Crystal; Space group; System; Method; Theoretical electronic band gap [eV]; lab value
Li3VTe3S; R3m; -; PBEsol+SOC; 0.61; -
rock-salt strontium selenide; Fm-3m; -; HSE06@PBE; 3.15; band gap 3.81 eV (NaCl type, single crystal, 2 K, indirect, X conduction band to Γ valence band)
β-cristobalite silica; I-42d; under an applied pressure of 5 GPa; HSE06@PBE; 8.14; SiO2 (phase not stated) at ambient pressure: band gap 9.0 eV (indirect)
AlGa5As6; P3m1; -; PBE; 0.32; -
HfTiS4; P21/m; -; PBE; 0.62; -
Ba2TiSnO6; Amm2; +2% uniaxial strain along [001]; r2SCAN; 2.75; -
cubic perovskite strontium hafnate; -; -; WC; 3.74; band gap 6.1 eV (cubic perovskite)
ordered Ta0.5Nb0.5Mo0.5W0.5N2; Pmm2; -; r2SCAN; 0.00; -
ordered W0.25Mo0.75S2; P-6m2; uniaxial strain ∥ [11-20]: +1.5%, transverse dimensions constant; GFN1-xTB (tight binding); 0.91; -
B6AsSb5; P3m1; -; PBE; 0.76; -
ordered GeSe0.5Te0.5; Cm; (010) biaxial strain, ε_∥ = +2%, ε_⊥ = 0; PBE0@PBE; 1.34; -
Co2Ir2GeSi3; Pm; on the lattice of Co2Ni2GeSi3; LAK; 0.00; -
NiCo; Fd-3m; -; PBEsol; 0.00; -
Mo2RuCo; P3m1; -; LDA; 0.00; -
ZnCoO2; P-6m2; -; PBEsol; 0.00; -
TiTaNiAl9; Fmm2; -; PBE; 0.00; -
Bi2SbAsSe3Te3; -; isolated sheet; LDA; 0.64; -
ordered In0.2Ga0.4Al0.4N; Cm; +2.4% [001] uniaxial strain; PBEsol; 1.47; -
Sc2GaN3; P-3m1; -; rSCAN; 1.20; -
ordered Ga0.5Al0.5N; P3m1; (10-10) in-plane biaxial strain of +1.5%; LDA; 2.61; -
Chevrel-phase SnMo6S8; -; +1.6% [0001] uniaxial strain; GFN1-xTB (tight binding); 0.00; unstrained SnMo6S8 (Chevrel phase, rhombohedral, R-3): band gap 0 eV (a metal, no gap)
Sn3GeO4; C2/m; -; HSE06@PBE; 0.68; -
ordered Cd0.25Zn0.75Se0.25Te0.75; P3m1; under an applied pressure of 3 GPa; r2SCAN; 0.75; -
Cs2TeBr3I3; R3m; -; PBEsol; 1.57; -